Calculated properties

Al3B2N3Sb2 [R3m, rhombohedral], under 4 GPa pressure / DFT-PBE (remark: doubtful) / DOS near EF (about ±0.2 eV) 0.186 states/eV per atom
ordered SnSe0.5Te0.5 [P4/mmm, tetragonal] / r2SCAN+rVV10 / V/N 29 A^3/atom
MoSSe [Cm, monoclinic], +1.5% biaxial strain parallel to (100) / PBE+D3(BJ) / V/N 19 A^3/atom
Ge3Si3N8 [R3], -1.6% biaxial strain in the (0001) plane / DFT (LDA) / average in-plane stress (σxx + σyy)/2 (tensile > 0) -8.808 GPa
BaTi2HfO6 [R32, rhombohedral] / DFT-PBEsol / ΔEf -3.0 eV per atom
HfSiO4 [F-43m, cubic], in the GeSiO4 lattice / DFT-PBEsol / computed smallest valence-to-conduction band gap at the same k-point 5.058 eV
rock-salt ZrN / DFT (LDA) / DOS near EF (about ±0.2 eV) 0.324 states/eV per atom
Ti3MoN2 [Imm2], -3% biaxial strain in the (100) plane / revTPSS (remark: doubtful: the average over energy may be far from the value at the Fermi level itself, and can even change the other way) / DOS near EF (about ±0.2 eV) 0.651 states/eV per atom
ordered W0.5Mo0.5Te2 [P-6m2, hexagonal], +1% biaxial strain parallel to (0001) / HSE06@PBE / computed energy gap 1.1 eV
ScCoTeSe [P3m1, trigonal] / DFT-PBEsol / DOS near EF (about ±0.2 eV) 0.880 states/eV per atom / mean magnitude of the group velocity on the Fermi surface 2.801 10⁵ m/s
InAl3P2As2 [R3m], -2.25% biaxial strain in the (0001) plane / DFT-PBEsol / computed energy gap 1.0 eV
ordered W0.5Mo0.5Si2 [P2, monoclinic] / MS2 (remark: doubtful: so small a gap may close between the k-points) / computed energy gap 0.1 eV